Calculated properties

formula, space group, case, method, remark, WF [eV]
LaPd5Ag2 (100) surface, I4/mmm, 4.2 Å slab, HSE06, -, 3.87
gamma-lithium iron(III) oxide (001) surface, I41/amd, 4.1 Å slab, PBEsol, -, 4.79
Sc3As2S (010) surface, Immm, 10.7 Å slab, MS-PBEl, -, 3.26
Sc2RuGeSi (010) surface, C2/m, 4.0 Å slab, HSE06, -, 3.97
Pd2InAl, -, "(110) film, about 9 Å thick, with Hf for the outermost Al", PBEsol, -, 4.19
Ta2Mo3 (110) surface, P4/mmm, 6.7 Å slab, PBEsol, -, 4.74
PdNiIn2Bi (11-20) surface, P3m1, 6.7 Å slab, HSE03, -, 4.20
L12 NbRh3 (311) surface, -, 5.8 Å slab, LDA, -, 4.35
TaNi (001) surface, P4/nmm, 11.5 Å slab, TM, -, 4.57
Hf2NbGa, -, "(110)-oriented film, thickness ~7 Å, In replacing the outermost Ga atoms", PBEsol, -, 4.59
WMo3C4, Pmn21, "(100) surface, 4.3 Å film", HSE06, -, 4.34
LuHCl, R-3m, "two-dimensional structure, 2-layer slab", r2SCAN+D3(BJ), doubtful, 3.04